Simulation summary

Formula; Symmetry; Theory; net magnetization [Bohr magnetons per atom]
triclinic SnHgNa2S4; P-1, no. 2; DFT-r2SCAN; 0.00
Ti2VH7; Cmcm; DFT-r2SCAN; 0.08